Computed values

rev-vdW-DF2 gives a single Ta atom adsorbed on clean MgO(100) (remark: the same calculation in r2SCAN+rVV10 missed its lab check on metal adatoms; functionals disagree on its spin) an adsorption energy from the free atom (negative if bound) of -1.903 eV.

RPBE predicts that a single Al adatom on Al(111) with a 3:1 Al:Pb mixed surface layer (remark: the same calculation in r2SCAN+rVV10 missed its lab check on metal adatoms; the adatom is metastable, as it's lower once it enters or rearranges the surface; the added element's arrangement is assumed) has an adsorption energy from the free atom (negative if bound) of -2.525 eV.

r2SCAN+rVV10 predicts that a single adatom of Co on Cu(111) with one quarter of its top-layer sites taken by Ge (remark: this method missed its lab check on metal adatoms; the added element's arrangement is assumed) has an adsorption energy from the free atom (negative if bound) of -2.845 eV.

RPBE predicts that Pb/Pt(100) (single adatom) (remark: the same calculation in r2SCAN+rVV10 missed its lab check on metal adatoms) has an adsorption energy from the free atom (negative if bound) of -4.661 eV.

HSE06+D3(BJ)//r2SCAN+rVV10 gives a single Ir adatom on monolayer WSe2 (remark: the same calculation in r2SCAN+rVV10 missed its lab check on metal adatoms) an adsorption energy from the free atom (negative if bound) of -2.549 eV.

RPBE gives Pt/Ag(110) (single adatom) (remark: the same calculation in r2SCAN+rVV10 missed its lab check on metal adatoms; the adatom is metastable, as it's lower once it enters or rearranges the surface) an adsorption energy from the free atom (negative if bound) of -4.003 eV.

RPBE predicts that Zn/Ru(10$\bar{1}$0) (single adatom) (remark: the same calculation in r2SCAN+rVV10 missed its lab check on metal adatoms; the program warned about an electronic state; the slab's magnetism may be an artefact) has an adsorption energy from the free atom (negative if bound) of -1.470 eV.

RPBE predicts that a single Pt atom adsorbed on clean TaC(100) (remark: the same calculation in r2SCAN+rVV10 missed its lab check on metal adatoms) has an adsorption energy from the free atom (negative if bound) of -4.163 eV.

rev-vdW-DF2 gives a single B adatom on bare NiAl(110) (remark: not checked against measurements) an adsorption energy from the free atom (negative if bound) of -5.386 eV.

PBEsol gives a single Co adatom on one layer of pseudomorphic Cu on Rh(111) (remark: the same calculation in r2SCAN+rVV10 missed its lab check on metal adatoms; the added element's arrangement is assumed) an adsorption energy from the free atom (negative if bound) of -3.627 eV.

PBEsol gives an adsorbed Ti monomer on W(110) stretched biaxially by 1.5% (remark: the same calculation in r2SCAN+rVV10 missed its lab check on metal adatoms) an adsorption energy from the free atom (negative if bound) of -5.982 eV.

RPBE predicts that a single Pt atom adsorbed on clean RuAl(110) (remark: the same calculation in r2SCAN+rVV10 missed its lab check on metal adatoms) has an adsorption energy from the free atom (negative if bound) of -4.857 eV.

r2SCAN+rVV10 gives Na/Au(111) (single adatom) (remark: this method missed its lab check on metal adatoms) an adsorption energy from the free atom (negative if bound) of -2.478 eV.

r2SCAN+rVV10 gives a single adatom of W on Ta(110) with one quarter of its top-layer sites taken by Ru (remark: this method missed its lab check on metal adatoms; the added element's arrangement is assumed) an adsorption energy from the free atom (negative if bound) of -6.505 eV.

PBEsol predicts that a lone V adatom on pristine Si(100) (asymmetric dimers, p(2×2) periodicity) (remark: the same calculation in r2SCAN+rVV10 missed its lab check on metal adatoms; the adatom is metastable, as it's lower once it enters or rearranges the surface; it lies within the top layers, so is no ordinary adatom; functionals disagree on its spin) has an adsorption energy from the free atom (negative if bound) of -5.376 eV.

rev-vdW-DF2 predicts that a single Na atom adsorbed on clean AlN(10$\bar{1}$0) (remark: the same calculation in r2SCAN+rVV10 missed its lab check on metal adatoms) has an adsorption energy from the free atom (negative if bound) of -1.309 eV.

r2SCAN+rVV10 predicts that an isolated Ni adatom on Ni(111) biaxially compressed by 3% (remark: this method missed its lab check on metal adatoms) has an adsorption energy from the free atom (negative if bound) of -3.579 eV.